Simulation summary

1. α-cristobalite SiO<sub>2</sub>(101) slab bearing 4.9 single silanols (≡Si-OH) per square nanometer of surface, band of the umbrella of CH3 bonded to N (6 modes per cell) at the reacting site after the step O-H* + Mo(NMe2)4 → O-Mo(NMe2)3* + HNMe2, simulation cell of 1.6 nm²: DFT-PBEsol (remark: not checked against measurements; the product may have lower forms; rough, from few k-points) IR band intensity per simulation cell (sum over both field directions parallel to the surface) 23 km/mol
2. H-passivated Si(100)-2×1 surface made up of H–Si–Si–H dimers, band of the umbrella of CH3 bonded to C (mixed with the wag of CH2 bonded to C and N; one mode per cell) at the reacting site after the step Si-H* + Hf(NEtMe)4 → Si-NEtMe* + HfH(NEtMe)3, simulation cell of 1.2 nm²: DFT-PBEsol (remark: not checked against measurements; the product may have lower forms) per-cell infrared absorption intensity for light polarized normal to the surface 16 km/mol
3. amorphous Si3N4 with 4.3 F and 4.3 NH per nm², band of the N-H stretch of NH bonded to two Si (2 modes per cell), simulation cell of 1.2 nm²: DFT-PBEsol (remark: not checked against measurements; one small patch, and a learned potential made the glass) per-cell infrared absorption intensity for light polarized normal to the surface 37 km/mol